First-principles data

At the PET-OMat-S (machine-learned potential) level, Al2 In1 N3 in P3m1 (uniaxial [0001] strain of -1%) shows an energy relative to the unstrained cell of 1.343 meV/atom and a uniaxial stress, positive in tension of -3.434 GPa.